Calculations on Hf2Ir4InSn (P4/mmm, #123) (gap: HSE06) with Meep, on PBEsol yield a best focus (BF) difference between two pitches on the photomask of 7.2 nm and a contrast of the reticle's dense line/space pattern of 93.3 %.
With Meep, on r2SCAN, we obtain for Y3CuH4 (P4/mmm, #123) (gap: HSE06) a best focus (BF) difference between two pitches on the photomask of 8.1 nm and a contrast of the reticle's dense line/space pattern of 96.4 %.
With Meep, on r2SCAN+U with the gap of HSE06, we obtain for BiCu2O4 (I41/a, #88) (gap: HSE06) a best focus (BF) difference between two pitches on the photomask of 10.8 nm and a contrast of the reticle's dense line/space pattern of 100 %.
Calculations on Hg3TaW2S6 (Amm2, #38) (gap: HSE06) with Meep, on r2SCAN+rVV10 yield a best focus (BF) difference between two pitches on the photomask of 5.5 nm and a contrast of the reticle's dense line/space pattern of 96.7 %.
Calculations on ZnSn2Cl6 (P1) (gap: HSE06) with Meep, on r2SCAN with the gap of HSE06 yield a best focus (BF) difference between two pitches on the photomask of 6.9 nm and a contrast of the reticle's dense line/space pattern of 99.7 %.
Calculations on Ag2CuO4 (P21/c, #14) (gap: HSE06) with Meep, on r2SCAN+U with the gap of HSE06 yield a best focus (BF) difference between two pitches on the photomask of 8.8 nm and a contrast of the reticle's dense line/space pattern of 98.0 %.
With Meep, on r2SCAN, we obtain for PtIrO2 (R-3m, #166) (gap: HSE06) a best focus (BF) difference between two pitches on the photomask of 13.8 nm and a contrast of the reticle's dense line/space pattern of 99.9 %.
With Meep, on r2SCAN with the gap of HSE06, we obtain for InTi2O5 (C2/m) (gap: HSE06) a best focus (BF) difference between two pitches on the photomask of 6.3 nm and a contrast of the reticle's dense line/space pattern of 99.1 %.